{"formula": "antiferrodistortive strontium titanium oxide", "case": "Pd_Ti, charge -1, spin 1/2, about C1 symmetry, nucleus: Sr with 12 O at 2.56 to 2.90 Å, 3.39 Å from the atom with the most spin", "xc": "PBEsol on HSE06 geometries", "remark": "some of the distortion may be the host's own; the sign means little, as η is near 1", "quadrupole coupling eQVzz/h of ⁸⁷Sr [MHz]": -11.7}